First-principles data

crystal  symmetry  theory  remark  structural energy difference relative to the C2221 form [meV per atom]
SiSe2  P-3m1  BEEF-vdW  doubtful: it relaxed to a cell whose proportions differ from the given one's by over 8%  2.82